Simulation summary

| Crystal | Case | Functional | Remark | Eb relative to isolated H and Cl atoms (positive if bound), charge state q = 0 before and after binding [eV] | Binding energy (positive if bound) relative to a free H atom and a free Cl atom (Fermi level at the VBM of Si) [eV] | Binding energy (positive if bound) relative to a free H atom and a free Cl atom (Fermi level at mid-gap of Si) [eV] | Binding energy (positive if bound) relative to a free H atom and a free Cl atom (Fermi level at the CBM of Si) [eV] |
|---|---|---|---|---|---|---|---|
| an O vacancy with added H and Cl near the interface of SiO2 on Si(001) (model 2) | 0.8 Å into the Si from interface 1 | HISS | one site in one model; not checked against measurements | 4.57 | 4.57 | 4.57 | 4.57 |